* CdSnAsSb [Cm]: r²SCAN calculated band gap 0.00 eV